HSE06 on r2SCAN geometries run on In2O3 in the amorphous state, O atom (bonded to 4 In; 2.75 Å from the defect) at an O vacancy holding two H (charge 0; as two H on metals; the missing O was bonded to 4 In; nearest metals In at 2.1 Å, In at 2.2 Å, In at 2.4 Å, In at 2.9 Å and In at 3.9 Å) (remark: such values missed their lab check; a learned potential made the glass) finished: quadrupole coupling C_Q of ¹⁷O = 4.69 MHz
r2SCAN run on alpha-GaN, pair made of an Al-for-Ga substitution and a Ga vacancy, overall spin moment 1 μB when the defect charge is -2, 0 μB when it is -3 (remark: such values missed their lab check) finished: emission width at 0 K (hole capture at charge -3) = 0.29 eV